{"compound": "Pt2CdIn3Zn2", "space_group": "I4mm", "method": "DFT-PBE", "density of electronic states g(E) within roughly 0.4 eV on either side of the Fermi level [states/eV per atom]": 0.243}